First-principles data

Task: estimate the MACE-MPA-0 (machine-learned potential) result for CuNb (space group P4/mmm).
Answer: lowest ω_opt(Γ) (< 0 if imaginary) 148.4 1/cm

Task: estimate the SOGGA11 result for SnLa3N2 (space group I4/mmm).
Answer: enthalpy of formation -1.07 eV per atom

Q: What does HSE06 give for Sc3In2Al2N7 (space group R3m)?
A: The lattice parameter a is 3.125 angstrom, the cell parameter along the c axis is 53.41 angstrom, the ρ is 5.697 g/cc and the mean nearest-neighbour distance is 2.187 angstrom.

Q: What does HSE06 give for In2CdSiO6 (space group R3) (R3 order with 65% unlike pairs)?
A: The ρ is 7.036 g/cc and the mean nearest-neighbour distance is 1.910 angstrom.